Computed values

* beta-silicon nitride, (Ti_Si–P_Si) defect complex, C1 geometry, q = +1: HSE06 at r2SCAN's lattice mean separation of the defect's phosphorus atom from 4 neighbouring nitrogen atoms 1.648 angstrom
* bare amorphous InGaZnO4 substrate, In atom (in C4H10In; bonded to 2 C, and to 2 O of the surface) of reacted InEt3 (split into C4H10In (on O) and C2H5 (on In)), 0.86 nm⁻² coverage: r2SCAN ΔSCF on r2SCAN+rVV10 geometries (remark: not checked against measurements; one small patch, and a learned potential made the glass; other products may be lower) core-level In 3d5/2 binding-energy shift (relative to In bonded to 3 C in gaseous InEt3) 0.06 eV, initial-state part of the In 3d5/2 shift (relative to In bonded to 3 C in gaseous InEt3) 1.15 eV, final-state (screening) part of the In 3d5/2 shift (relative to In bonded to 3 C in gaseous InEt3) -1.09 eV
* the gas-phase dissociative electron attachment e⁻ + GeMe3(OPh) → GeMe3⁻ + OPh: PBE0-D3(BJ)//ωB97X-D3(BJ) (remark: not checked against measurements) thermochemical threshold E_th(0 K) 2.12 eV
* polar Pca2₁ phase of ZrO2 with 3.12 cat.% Ca and compensating vacancies on 1.56% of O sites, 0% biaxially strained (111) film, disorder represented by a single Zr31CaO63 SQS, concerted polarization flip along the tetragonal pathway: PBEsol (remark: the same calculation in r2SCAN+rVV10 missed its lab check; real films switch at far lower fields) intrinsic coercive field for forward switching, from the steepest slope of the energy path 7.9 MV/cm, E_c,int from the path's maximum slope, backward direction 6.2 MV/cm
* pseudomorphic iridium on rhodium (110): RPBE (remark: the same calculation in r2SCAN+rVV10 missed its lab check on wetting) energy per atom to add ML 1, referenced to strain-free bulk metal (negative if wetting) 0.31 eV, film growth energy per atom for monolayer 2, referenced to the relaxed bulk metal -0.10 eV, film growth energy per atom for monolayer 3, referenced to the relaxed bulk metal 0.07 eV, energy per unit area to cover the bare substrate with one monolayer taken from the bulk metal 0.47 J/m², first-layer binding energy per atom with respect to isolated gas-phase atoms (positive if bound) 6.22 eV, first-monolayer subsurface energy relative to the surface overlayer, per atom (negative if burial is favoured) -0.38 eV
* gas-phase dissociative ionization e⁻ + Bi(NMe2)2 → Bi(NMe2) + NMe2⁺ + 2 e⁻: r2SCAN-D4//ωB97X-D3(BJ) (remark: not checked against measurements; a ground state's spin is unsure; the ion is taken intact, though it has a lower isomer) thermochemical threshold E_th(0 K) 9.89 eV
* Si0.5Ge0.5(100), with OH on each dimer's Si and H on its Ge, on alternate sides of the row, C atom (in C6H18HfN3; bonded to 3 H and N; one of 6 alike) of the adsorbed product of the step O-H* + Hf(NMe2)4 → O-Hf(NMe2)3* + HNMe2, coverage 0.82 per nm²: HSE06 ΔSCF on r2SCAN+rVV10 geometries (remark: not checked against measurements; one random arrangement of the alloy; the product may have lower forms) C 1s binding energy minus that of C bonded to 3 H and one N in Hf(NMe2)4 gas -0.65 eV
* gas-phase dissociative electron attachment e⁻ + HNEtMe → NHEt⁻ + CH3, parent molecule: ethylmethylamine: B2GP-PLYP-D3(BJ)//ωB97X-D3(BJ) (remark: not checked against measurements) thermochemical threshold E_th(0 K) 2.82 eV
* bare wurtzite ZnO(10-10), ordered monolayer of the thiol C4H10S (R-SH → RS* + H*, R = butyl, H* on a surface anion): BEEF-vdW on rev-vdW-DF2 geometries (remark: this kind of calculation missed its lab check) surface density that minimises the energy per adsorbed molecule (2.98, 3.98 and 4.47 compared) 3.98 molecules/nm²
* gaseous RhMe(CO)2⁺, doublet, cation of: dicarbonyl(methyl)rhodium: ωB97X-D3(BJ) Hirshfeld partial charge on rhodium 0.56 e, Hirshfeld charge of the methyl ligand 0.06 e, stockholder (Hirshfeld) charge on each carbon monoxide ligand 0.19 e, Hirshfeld spin population on the Rh atom 0.97, Hirshfeld spin on the Me ligand -0.01, Hirshfeld α − β electron population per carbonyl ligand 0.01
* hydroxylated α-Al2O3(0001), with 15.3 bridging OH per nm², after replacing 10.2 OH per nm² by Br, 1.37 nm² cell: r2SCAN+rVV10 (remark: a rebuilt layer, which a real surface needn't reach) vacuum level shift relative to the unmodified surface, referenced to the electrostatic potential deep in the slab 4.10 eV
* α-quartz silica (P3221, trigonal), N_i center, charge -2, spin 1/2, about C1 symmetry, nucleus: N with 2 Si at 1.73 to 1.76 Å, part of the defect and with the most spin: r2SCAN on HSE06 geometries (remark: this charge is never the stable one; in a test radical the isotropic part was over 25% off the all-electron value) a_iso(¹⁴N) 39.9 MHz, dipolar hyperfine coupling T of ¹⁴N (A∥ = A_iso + 2T) 34.8 MHz
* magnesium–xenon neutral-atom pair in isolation, for the lowest-energy unrestricted determinant found: scalar-relativistic Hartree-Fock (remark: unlike r2SCAN's) number of unpaired electrons (n_α − n_β) at r = 0.4 Å 4, number of unpaired electrons (n_α − n_β) at r = 0.5 Å 4
* amorphous oxide of Ga and Zn in the atomic ratio 1:1, O atom (bonded to 2 Ga and 2 Zn; 3.00 Å from the defect) at an O vacancy holding one H (charge -1; as H on metal; the missing O was bonded to 1 Ga and 3 Zn; nearest metals Ga at 1.5 Å, Zn at 1.7 Å, Zn at 1.8 Å, Zn at 2.0 Å and Ga at 3.3 Å): HSE06 on r2SCAN geometries (remark: such values missed their lab check; a learned potential made the glass; metals trap two of the electrons, and in HSE06 such forms are almost never as stable as charge +1) nuclear quadrupole coupling constant C_Q of ¹⁷O -2.94 MHz
* Σ9 (114)[1-10] symmetric tilt grain boundary in bcc W: PBEsol + Landauer transport (remark: the same calculation in r2SCAN missed its lab check) specific resistance 1.22 fΩ m², average probability of electron reflection 53.8 %, Landauer conductance per unit cross-sectional area 0.4396 ×10¹⁵ S/m²
* biaxially strained GaN(10-10) (+3.0% in plane, otherwise clean), reaction CH3* + H* → CH4(g) (recombinative desorption) at two bonded surface atoms (Ga-CH3 and N-H), 1.40 nm² supercell: transition-state theory on ωB97M-V//r2SCAN+rVV10 (remark: r2SCAN+rVV10 missed its lab check on barriers) log10 k (k in s⁻¹) at 700 °C 0.7, log10 k (k in s⁻¹) at 900 °C 2.8, log10 k (k in s⁻¹) at 1100 °C 4.4